hydroxylated monoclinic ZrO2(-111), with 4.5 bridging OH per nm², Ti atom (in Cl3Ti; bonded to 3 Cl, and to 2 O of the surface) of the adsorbed product of the step O-H* + TiCl4 → O-TiCl3* + HCl, coverage 0.75 per nm²; r2SCAN+rVV10 (remark: the product may have lower forms); smallest bonded Ti–Cl distance: 2.25 Å; longest Ti–Cl bond: 2.38 Å; shortest Ti–O_surf bond distance: 1.70 Å; max. Ti-O bond length (adsorbate-substrate): 2.00 Å; Δz above the uppermost heavy atom of the adsorbate-free surface: 1.1 Å